{"compound": "LaSnBi", "space_group": "Cmcm", "method": "r2SCAN+rVV10", "elastic constant (C11) [GPa]": 99.2, "elastic constant (C12) [GPa]": 37.0, "elastic constant (C13) [GPa]": 50.3, "elastic constant (C22) [GPa]": 75.1, "elastic constant (C23) [GPa]": 33.1, "elastic constant (C33) [GPa]": 111}
{"compound": "GaMnO3", "space_group": "Cmcm", "method": "r2SCAN+U", "volume [Å³/atom]": 10}